First-principles data

With DFT (r2SCAN), we obtain for Ti2WRh3 in P4/mmm a heat of formation of -0.54 eV per atom. With DFT-PBEsol, we obtain for MoRh in Cmmm (remark: doubtful: it relaxed to a cell whose proportions differ from the given one's by over 8%) a V/N of 14.3 Å3/atom. With DFT (r2SCAN), we obtain for HfZr3STe7 in P3m1 (remark: doubtful: it includes the strain energy of another functional's geometry) a heat of formation of -1.14 eV per atom. Calculations on ordered Si0.125Ge0.875 in P-4m2 with HSE12 yield a calculated Eg (direct) of 1.318 eV. With PET-OMat-S (machine-learned potential), we obtain for ordered Mg0.5Cd0.5GeAs2 in I-4 (+2% uniaxial strain along [100]) a strain energy of 1.731 meV per atom and a σ (uniaxial, tension positive) of 1.059 GPa. Calculations on Sc2Zr2CoNiZn2 in I4mm (at 2 GPa) with DFT (r2SCAN) yield an a-axis lattice constant of 4.529 Å, a unit-cell edge length c of 13.08 Å, a density of 6.448 g cm⁻³, a mean NN distance of 2.733 Å, a shortest bond length from Ni to its first coordination sphere of 2.719 Å and a d_max from Ni to its first coordination shell of 2.757 Å. With DFT-PBEsol, we obtain for Mo2Ru2CN in Pm a bulk modulus B of 325 GPa. With HSE12, we obtain for NbOsP in F-43m an isotropic Poisson ratio (VRH) of 0.333, an isotropic aggregate VP of 5.928 km/s, a polycrystalline transverse sound velocity of 2.970 km/s and a Debye temperature (elastic) of 389.5 K. With RPA@PBEsol, we obtain for W3Fe in Fm-3m (remark: not the ground state; doubtful: it includes the strain energy of another functional's geometry) a heat of formation of 0.22 eV per atom. With HSEsol+SOC, we obtain for TiSnPtS6 in R3 (+2.4% biaxial strain in the (0001) plane, other dimensions held) a calculated energy band gap of 1.16 eV. With Stillinger-Weber (force field), we obtain for Zn2CdHgS3Se in Pm (+2.4% biaxial strain in the (001) plane) a strain energy of 10.02 meV per atom and a mean in-plane stress (negative in compression) of 2.854 GPa. With r2SCAN+rVV10, we obtain for NbIr5 in Cmmm a V/N of 14.5 Å3/atom. Calculations on TaPSe in Immm with SevenNet-0 (machine-learned potential) yield a lowest Γ-point phonon frequency excluding acoustic modes (imaginary reported as negative) of 69.42 cm^-1. Calculations on MoNb2Al9 in Fmmm with DFT-PBEsol (remark: without LO-TO splitting) yield a highest-frequency Γ mode without LO–TO splitting of 394 cm^-1. Calculations on Cd2Al2Se5 in P-3m1 (on the lattice of Mg2Al2Se5) with HSE06+D3 yield a mean NN distance of 2.466 Å and a mean bond length between the Cd site and its 6 nearest neighbours of 2.746 Å. With DFT-PBEsol, we obtain for Ru2PtAl3 in Cmmm a heat of formation of -0.86 eV per atom. Calculations on Ca2V2O7 in P-1 (+3% uniaxial strain along [010], other dimensions held) with DFT (r2SCAN) yield a mean NN distance of 1.830 Å, a shortest bond length from V to its first coordination sphere of 1.663 Å and a d_max from V to its first coordination shell of 2.066 Å. Calculations on IO2F in Cc with TASK yield a calculated energy band gap of 3.28 eV. With SevenNet-l3i5 (machine-learned potential), we obtain for ordered Ba2Sb0.25As0.75 in Amm2 a highest Γ-point phonon frequency of the simulation cell of 117.5 cm^-1 and an energy of mixing ΔE_mix (reference states: Ba2As and Ba2Sb, both in space group I4/mmm) of 5.661 meV per atom. Calculations on HfCo2B2 in I4/mmm with DFT (r2SCAN) yield a V/N of 10.0 Å3/atom. Calculations on NbRe3 in P42/mmc with HSEsol+SOC yield a calculated energy band gap of 0.00 eV. With DFT (r2SCAN), we obtain for InScB2P4 in I-42m a V/N of 17.2 Å3/atom. Calculations on ScAuGe in P63mc (+1% uniaxial strain along [11-20]) with LDA (VWN) yield an electronic density of states near the Fermi level (within about 0.2 eV) of 0.314 states/eV per atom. With HLE16, we obtain for MgSiF6 in R-3 an orientationally averaged electronic relative permittivity εr,∞ of 1.724, an orientationally averaged refractive index in the long-wavelength limit of 1.313 and a birefringence Δn (ne − no) of 0.002.